When orthorhombic lithium ruthenium tin oxide Li2RuSnO6 (space group Pnn2, orthorhombic) is calculated with PBEsol (remark: without LO-TO splitting), the highest phonon wavenumber at q = 0 (without LO–TO splitting) is 704 cm⁻¹. We ran PET-MAD-S 1.6 (machine-learned potential) on Cu5Al4 (space group I4/mmm) (remark: without LO-TO splitting) and found that its highest phonon wavenumber at q = 0 (without LO–TO splitting) is 324 cm⁻¹. We ran SevenNet-l3i5 (machine-learned potential) on orthorhombic titanium molybdenum cobalt silicide Ti3MoCo2Si3 (space group Amm2, orthorhombic) (remark: without LO-TO splitting) and found that its highest phonon wavenumber at q = 0 (without LO–TO splitting) is 424 cm⁻¹. When tetragonal W-Pt-Cu compound WPt3Cu2 (space group P4/mmm, tetragonal) is calculated with EAM (force field) (remark: doubtful: it relaxed to a cell whose proportions differ from the given one's by over 8%; without LO-TO splitting), the highest phonon wavenumber at q = 0 (without LO–TO splitting) is 221 cm⁻¹. We ran MEAM (force field) on Fe2Co3Ni4 (space group C2/m) (remark: doubtful: it relaxed to a cell whose proportions differ from the given one's by over 8%; without LO-TO splitting) and found that its highest phonon wavenumber at q = 0 (without LO–TO splitting) is 309 cm⁻¹. We ran optPBE-vdW on tetragonal manganese aluminum silicide MnAlSi (space group I4mm, tetragonal) (remark: without LO-TO splitting) and found that its highest phonon wavenumber at q = 0 (without LO–TO splitting) is 479 cm⁻¹. When TiVMo2N4 (space group P3m1) is calculated with MACE-MPA-0 (machine-learned potential) (remark: without LO-TO splitting), the highest phonon wavenumber at q = 0 (without LO–TO splitting) is 588 cm⁻¹. We ran PET-OMAD-S (machine-learned potential) on orthorhombic Ca-Y-Ir-Ga compound CaYIr2Ga (space group Imm2, orthorhombic) (remark: without LO-TO splitting) and found that its highest phonon wavenumber at q = 0 (without LO–TO splitting) is 230 cm⁻¹. We ran PET-OMat-S (machine-learned potential) on tetragonal Pt-Cu compound PtCu6 (space group I4/mmm, tetragonal) (remark: without LO-TO splitting) and found that its highest phonon wavenumber at q = 0 (without LO–TO splitting) is 244 cm⁻¹. When ScNiCu (space group Cmcm) is calculated with PET-OMat-S (machine-learned potential) (remark: without LO-TO splitting), the highest phonon wavenumber at q = 0 (without LO–TO splitting) is 248 cm⁻¹. We ran PBEsol on trigonal magnesium yttrium copper phosphide MgYCuP2 (space group P3m1, trigonal) (remark: without LO-TO splitting) and found that its highest phonon wavenumber at q = 0 (without LO–TO splitting) is 377 cm⁻¹. We ran PBEsol on orthorhombic Ti-Mo-Co compound Ti6MoCo5 (space group Immm, orthorhombic) (remark: without LO-TO splitting) and found that its highest phonon wavenumber at q = 0 (without LO–TO splitting) is 316 cm⁻¹. We ran PBEsol on rhombohedral barium arsenide Ba3As (space group R-3m, rhombohedral) (remark: without LO-TO splitting) and found that its highest phonon wavenumber at q = 0 (without LO–TO splitting) is 137 cm⁻¹. When rhombohedral vanadium molybdenum carbide VMo2C2 (space group R-3m, rhombohedral) is calculated with PET-OMat-S (machine-learned potential) (remark: without LO-TO splitting), the highest phonon wavenumber at q = 0 (without LO–TO splitting) is 656 cm⁻¹. We ran MACE-MPA-0 (machine-learned potential) on CoPt4Cu5 (space group P-1) (remark: without LO-TO splitting) and found that its highest phonon wavenumber at q = 0 (without LO–TO splitting) is 213 cm⁻¹. When ScAuIn (space group P-62m) is calculated with PBEsol (remark: without LO-TO splitting), the highest phonon wavenumber at q = 0 (without LO–TO splitting) is 211 cm⁻¹. When monoclinic Na-Mg-Sn compound Na6MgSn2 (space group C2/m, monoclinic) is calculated with PBEsol (remark: without LO-TO splitting), the highest phonon wavenumber at q = 0 (without LO–TO splitting) is 302 cm⁻¹. When trigonal palladium tin selenide Pd2SnSe3 (space group P-3m1, trigonal) is calculated with PBEsol (remark: without LO-TO splitting), the highest phonon wavenumber at q = 0 (without LO–TO splitting) is 225 cm⁻¹. When TaW3Mo8 (space group Immm) is calculated with PET-MAD-S 1.6 (machine-learned potential) (remark: without LO-TO splitting), the highest phonon wavenumber at q = 0 (without LO–TO splitting) is 235 cm⁻¹. When CaPdBi (space group F-43m) is calculated with PET-OMat-S (machine-learned potential) (remark: without LO-TO splitting), the highest phonon wavenumber at q = 0 (without LO–TO splitting) is 171 cm⁻¹. We ran PBEsol on tetragonal Ta-Ag compound Ta8Ag (space group I4/mmm, tetragonal) (remark: without LO-TO splitting) and found that its highest phonon wavenumber at q = 0 (without LO–TO splitting) is 179 cm⁻¹. When AuCu2Zn (space group I-4m2) is calculated with PBEsol (remark: without LO-TO splitting), the highest phonon wavenumber at q = 0 (without LO–TO splitting) is 205 cm⁻¹. When tetragonal Pb5SSe2Te2 (space group I4mm, tetragonal) is calculated with PET-OMat-S (machine-learned potential) (remark: without LO-TO splitting), the highest phonon wavenumber at q = 0 (without LO–TO splitting) is 191 cm⁻¹. When Sr2La2O5 (space group Cmce) is calculated with PBEsol (remark: without LO-TO splitting), the highest phonon wavenumber at q = 0 (without LO–TO splitting) is 508 cm⁻¹.